Simulation summary

| Formula | Symmetry | Functional | Intraband plasma frequency [eV] | Root-mean-square Fermi velocity [×10⁵ m/s] | Product of resistivity and mean free path [×10⁻¹⁶ Ω m²] | Plasma frequency along the direction where it is lowest [eV] | Maximum plasma frequency [eV] | ρλ product along the best axis [×10⁻¹⁶ Ω m²] |
|---|---|---|---|---|---|---|---|---|
| Mg₂Ag₅Zn₅ | C2/m, no. 12 | r2SCAN | 7.14 | 11.6 | 11.7 | 6.60 | 7.85 | 10.1 |
| La₂MgBi | P4/mmm, no. 123 | r2SCAN+rVV10 | 2.56 | 6.06 | 49.2 | 2.00 | 3.43 | 28.0 |
| CoNi3Si2 | Ibam | r2SCAN | 3.34 | 3.13 | 14.4 | 3.20 | 3.44 | 13.7 |
| Ba₃InTc₂O₉ | P6₃/mmc, no. 194 | r2SCAN | 0.53 | 0.65 | 131 | 0.14 | 0.64 | 91.9 |
| Sc₆Sn₂Sb | P6̄2m, no. 189 | r2SCAN | 1.93 | 2.08 | 29.9 | 1.60 | 2.46 | 19.1 |
| SmZn3 | Pnma | r2SCAN | 3.42 | 4.21 | 18.7 | 3.27 | 3.54 | 16.7 |
| Ti2Ni2Cu2GaAl | P-4m2 | r2SCAN | 3.19 | 3.43 | 17.0 | 3.19 | 3.20 | 16.9 |
| Ti₃Mn₄Ga | P4/mmm, no. 123 | r2SCAN | 3.67 | 2.84 | 11.5 | 0.66 | 4.47 | 7.84 |
| Nb₂Au | Fmmm, no. 69 | r2SCAN | 5.69 | 5.81 | 9.83 | 4.49 | 6.24 | 7.47 |
| Mg₅BiSb₂ | Immm, no. 71 | r2SCAN+rVV10 | 2.97 | 6.31 | 36.8 | 2.62 | 3.37 | 27.0 |
| Fe4NiPt5 | P4/mmm | r2SCAN | 6.48 | 5.26 | 8.02 | 5.53 | 6.91 | 6.38 |
| CrAu₁₄In | Amm2, no. 38 | r2SCAN | 5.49 | 8.48 | 15.1 | 4.99 | 5.92 | 13.3 |